DFT results

When MgZn5Se2Te4 (space group P3m1) (+1.5% uniaxial strain along [1-100]) is calculated with M06-SX, the theoretical smallest direct gap is 1.710 eV. When BaHfS4 (space group C2/c, monoclinic) is calculated with PBEsol0, the theoretical smallest direct gap is 3.629 eV.